DFT results

1. luzonite AsCu$_3$S$_4$: revTPSS density of states within about 0.2 eV of the Fermi level 0.088 states/eV per atom
2. NbSiV$_2$ (Ama2, no. 40), +0.5% equibiaxial strain in (100): r2SCAN meta-GGA density of states within about 0.2 eV of the Fermi level 1.284 states/eV per atom, energy relative to the unstrained cell 1.190 meV/atom, mean in-plane stress, positive in tension 1.821 GPa
3. Nb$_3$TaTi (Fmm2, no. 42): GGA-PBEsol density of states within about 0.2 eV of the Fermi level 1.593 states/eV per atom
4. LaMg$_2$Ni (Cmcm, no. 63): r2SCAN meta-GGA density of states within about 0.2 eV of the Fermi level 0.566 states/eV per atom
5. B$_2$Fe$_2$Mg (I4/mmm, no. 139): TM (remark: not the ground state) density of states within about 0.2 eV of the Fermi level 0.373 states/eV per atom, spin polarisation near the Fermi level -16.70 %, largest spin moment on one atom 1.359 μB
6. Zr2O (P-3m1): GGA-PBEsol density of states within about 0.2 eV of the Fermi level 0.335 states/eV per atom, mean Fermi velocity 4.595 10⁵ m/s, shear modulus (Hill average) 89.46 GPa, Young's modulus (Hill average) 229.1 GPa, elastic constant C11 307.6 GPa, elastic constant C12 95.17 GPa
7. Co$_3$NiPt (R3m, no. 160), uniaxial strain ∥ [010]: +0.75%: HSEsol density of states within about 0.2 eV of the Fermi level 0.275 states/eV per atom, spin polarisation near the Fermi level -13.57 %, largest spin moment on one atom 2.291 μB, energy relative to the unstrained cell -28.42 meV/atom, uniaxial stress, positive in tension -3.723 GPa
8. Hf4CdGaN2 (P-6m2): GGA-PBEsol density of states within about 0.2 eV of the Fermi level 0.322 states/eV per atom
9. CdGa$_2$La$_3$Rh$_2$ (Amm2, no. 38): r2SCAN meta-GGA density of states within about 0.2 eV of the Fermi level 0.784 states/eV per atom
10. As$_2$FeV (Pmc2$_1$, no. 26): HSE06 hybrid DFT density of states within about 0.2 eV of the Fermi level 0.233 states/eV per atom, spin polarisation near the Fermi level 29.25 %, largest spin moment on one atom 2.159 μB
11. CsCl-type LaSb (Pm-3m): LAK density of states within about 0.2 eV of the Fermi level 0.560 states/eV per atom, mean Fermi velocity 3.600 10⁵ m/s
12. Au$_3$Sn (I4/mmm, no. 139): mTASK density of states within about 0.2 eV of the Fermi level 0.255 states/eV per atom, mean Fermi velocity 10.39 10⁵ m/s
13. NbMoCu3Al3 (Pmm2), +2.4% uniaxial strain along [001]: GGA-PBEsol density of states within about 0.2 eV of the Fermi level 0.589 states/eV per atom
14. AsGa$_2$P$_3$Sb$_2$ (P3m1, no. 156): TASK density of states within about 0.2 eV of the Fermi level 0.309 states/eV per atom
15. MoRu$_4$Ti$_5$ (P4/mmm, no. 123), +3% shear deformation between [001] and [110]: r2SCAN meta-GGA density of states within about 0.2 eV of the Fermi level 0.497 states/eV per atom, energy relative to the unstrained cell 2.985 meV/atom, shear stress 2.255 GPa
16. Ni$_3$Pb$_4$Pt$_2$ (P3m1, no. 156): GGA-PBEsol density of states within about 0.2 eV of the Fermi level 0.529 states/eV per atom
17. Rh8Cu (I4/mmm), at 12 GPa: MS2 density of states within about 0.2 eV of the Fermi level 1.492 states/eV per atom
18. Au$_6$MnTi (C2/m, no. 12): BEEF-vdW density of states within about 0.2 eV of the Fermi level 0.567 states/eV per atom, spin polarisation near the Fermi level -9.28 %, largest spin moment on one atom 4.155 μB
19. AsCoPt (F$\bar{4}$3m, no. 216), lattice parameters set to CoNiAs values: WC density of states within about 0.2 eV of the Fermi level 0.683 states/eV per atom, mean Fermi velocity 3.187 10⁵ m/s, largest spin moment on one atom 0.000 μB
20. CoGaNi$_2$ (P4/mmm, no. 123): GGA-PBEsol density of states within about 0.2 eV of the Fermi level 1.085 states/eV per atom, mean Fermi velocity 2.086 10⁵ m/s, spin polarisation near the Fermi level -68.20 %, largest spin moment on one atom 1.200 μB
21. Co$_2$LiZr$_2$ (Immm, no. 71): GGA-PBEsol (remark: doubtful: the average over energy may be far from the value at the Fermi level itself, and can even change the other way) density of states within about 0.2 eV of the Fermi level 0.790 states/eV per atom
22. YRuPO (P4/nmm), +0.5% biaxial strain in the (001) plane: LDA+SOC density of states within about 0.2 eV of the Fermi level 0.307 states/eV per atom
23. CrIr$_7$ (Fm$\bar{3}$m, no. 225), +1.5% equibiaxial strain in (111): HSE06 hybrid DFT density of states within about 0.2 eV of the Fermi level 0.693 states/eV per atom, spin polarisation near the Fermi level 4.84 %, largest spin moment on one atom 3.131 μB, energy relative to the unstrained cell 14.80 meV/atom, mean in-plane stress, positive in tension 10.78 GPa
24. Nb$_2$SnTe$_6$ (C2/m, no. 12): r2SCAN-L density of states within about 0.2 eV of the Fermi level 0.511 states/eV per atom
25. Ta2Mn3Al (P4/mmm): rMS-RPBEl density of states within about 0.2 eV of the Fermi level 0.665 states/eV per atom, spin polarisation near the Fermi level -75.42 %, largest spin moment on one atom 1.032 μB
26. Co$_4$Fe$_4$NiPt (Amm2, no. 38), uniaxial strain ∥ [001]: -4.5%: r2SCAN meta-GGA density of states within about 0.2 eV of the Fermi level 0.765 states/eV per atom, spin polarisation near the Fermi level -70.33 %, largest spin moment on one atom 2.953 μB
27. CrMoO$_6$V$_2$ (R3, no. 146), -2.4% equibiaxial strain in (0001): GGA-PBEsol density of states within about 0.2 eV of the Fermi level 0.564 states/eV per atom, spin polarisation near the Fermi level -9.65 %, largest spin moment on one atom 1.881 μB, energy relative to the unstrained cell 10.08 meV/atom, mean in-plane stress, positive in tension -7.178 GPa
28. N$_3$Nb$_2$Ti (Immm, no. 71): DFT-LDA density of states within about 0.2 eV of the Fermi level 0.437 states/eV per atom
29. CaGaLi$_2$ (Fm$\bar{3}$m, no. 225): r2SCAN meta-GGA density of states within about 0.2 eV of the Fermi level 0.662 states/eV per atom, mean Fermi velocity 3.896 10⁵ m/s, shear modulus (Hill average) 14.88 GPa, Young's modulus (Hill average) 38.55 GPa, Poisson's ratio (Hill average) 0.295, longitudinal speed of sound in a polycrystal 4.439 km/s
30. Ru3AlCo3 (R3m): GGA-PBEsol (remark: not the ground state) density of states within about 0.2 eV of the Fermi level 1.229 states/eV per atom, spin polarisation near the Fermi level -16.72 %, largest spin moment on one atom 1.545 μB
31. MnTiW (I4mm, no. 107): HSE06 hybrid DFT density of states within about 0.2 eV of the Fermi level 0.274 states/eV per atom, mean Fermi velocity 7.216 10⁵ m/s
32. AlCoInRh (F$\bar{4}$3m, no. 216): r2SCAN meta-GGA (remark: doubtful: the cells may be in different spin or electronic states, so their differences needn't come from the stated change) density of states within about 0.2 eV of the Fermi level 0.591 states/eV per atom, mean Fermi velocity 3.224 10⁵ m/s, shear modulus (Hill average) 57.78 GPa, Young's modulus (Hill average) 156.7 GPa, elastic constant C11 228.6 GPa, elastic constant C12 158.2 GPa